DFT results

Q: What does r²SCAN+rVV10 give for orthorhombic Cu1 P1 S1 (space group Pnma, orthorhombic)?
A: The phonon mean free path at which the normalized cumulative κL reaches 0.5 (BTE with r2SCAN, T = 300 K) is 151.4 nm and the 4ph scattering rate Γ_4ph normalised by the total rate for heat-carrying modes at 300 K (BTE with r2SCAN force constants) is 9.0 %.

Q: What does DFT-r2SCAN give for triclinic Cu1 F6 Ge1 (space group P-1, triclinic)?
A: The phonon mean free path at which the normalized cumulative κL reaches 0.5 (BTE with r2SCAN, T = 300 K) is 13.1 nm and the 4ph scattering rate Γ_4ph normalised by the total rate for heat-carrying modes at 300 K (BTE with r2SCAN force constants) is 11.6 %.

Task: estimate the DFT-r2SCAN result for M-type GdTaO4 (space group C2/c, monoclinic).
Answer: phonon mean free path at which the normalized cumulative κL reaches 0.5 (BTE with r2SCAN, T = 300 K) 24.3 nm and 4ph scattering rate Γ_4ph normalised by the total rate for heat-carrying modes at 300 K (BTE with r2SCAN force constants) 5.7 %

Task: estimate the DFT-r2SCAN result for orthorhombic Gd2 Hf1 O5 (space group Cmcm, orthorhombic).
Answer: phonon mean free path at which the normalized cumulative κL reaches 0.5 (BTE with r2SCAN, T = 300 K) 50.9 nm and 4ph scattering rate Γ_4ph normalised by the total rate for heat-carrying modes at 300 K (BTE with r2SCAN force constants) 5.6 %

Q: What does DFT-r2SCAN give for monoclinic Cu2 Hg1 S3 Se1 Sn1 (space group Cm, monoclinic)?
A: The phonon mean free path at which the normalized cumulative κL reaches 0.5 (BTE with r2SCAN, T = 300 K) is 81.9 nm and the 4ph scattering rate Γ_4ph normalised by the total rate for heat-carrying modes at 300 K (BTE with r2SCAN force constants) is 26.2 %.

Q: What does DFT-r2SCAN give for monoclinic Cd5 Li2 O5 (space group C2/m, monoclinic)?
A: The phonon mean free path at which the normalized cumulative κL reaches 0.5 (BTE with r2SCAN, T = 300 K) is 19.6 nm and the 4ph scattering rate Γ_4ph normalised by the total rate for heat-carrying modes at 300 K (BTE with r2SCAN force constants) is 11.0 %.

Q: What does DFT-r2SCAN give for tetragonal Cu6 Fe2 Pb3 S12 Zn1 (space group I-4, tetragonal)?
A: The phonon mean free path at which the normalized cumulative κL reaches 0.5 (BTE with r2SCAN, T = 300 K) is 56.5 nm and the 4ph scattering rate Γ_4ph normalised by the total rate for heat-carrying modes at 300 K (BTE with r2SCAN force constants) is 10.8 %.

Task: estimate the DFT-r2SCAN result for monoclinic Ca2 Fe1 N2 (space group C2/m, monoclinic).
Answer: phonon mean free path at which the normalized cumulative κL reaches 0.5 (BTE with r2SCAN, T = 300 K) 39.3 nm and 4ph scattering rate Γ_4ph normalised by the total rate for heat-carrying modes at 300 K (BTE with r2SCAN force constants) 4.9 %

Task: estimate the DFT-r2SCAN result for CoPtF6 (space group R-3).
Answer: phonon mean free path at which the normalized cumulative κL reaches 0.5 (BTE with r2SCAN, T = 300 K) 33.9 nm and 4ph scattering rate Γ_4ph normalised by the total rate for heat-carrying modes at 300 K (BTE with r2SCAN force constants) 8.0 %

Task: estimate the DFT-r2SCAN result for monoclinic Cu2 Se1 Sn1 Te3 Zn1 (space group Cm, monoclinic).
Answer: phonon mean free path at which the normalized cumulative κL reaches 0.5 (BTE with r2SCAN, T = 300 K) 128.4 nm and 4ph scattering rate Γ_4ph normalised by the total rate for heat-carrying modes at 300 K (BTE with r2SCAN force constants) 13.8 %

Task: estimate the DFT-r2SCAN result for trigonal Bi1 O6 Ru1 Ti1 (space group P312, trigonal).
Answer: phonon mean free path at which the normalized cumulative κL reaches 0.5 (BTE with r2SCAN, T = 300 K) 8.1 nm and 4ph scattering rate Γ_4ph normalised by the total rate for heat-carrying modes at 300 K (BTE with r2SCAN force constants) 14.0 %

Q: What does r²SCAN+rVV10 give for monoclinic Ba2 Ga1 N1 Pb1 (space group P21/m, monoclinic)?
A: The phonon mean free path at which the normalized cumulative κL reaches 0.5 (BTE with r2SCAN, T = 300 K) is 26.2 nm and the 4ph scattering rate Γ_4ph normalised by the total rate for heat-carrying modes at 300 K (BTE with r2SCAN force constants) is 8.9 %.